crystal & symmetry & method & remark & Pugh ratio (K/G) & speed of sound (longitudinal) [km s⁻¹] & transverse sound velocity [km s⁻¹] & average sound speed v_avg [km s⁻¹] & Debye temperature [K] & minimal lattice thermal conductivity (k_min) [W/m·K] \\
\hline
tetragonal Sc12HfAl3 & P4/mmm, No. 123 & r²SCAN & metallic, and in good metals electrons carry most of the heat & 1.56 & 5.69 & 3.35 & 3.71 & 392 & 0.87 \\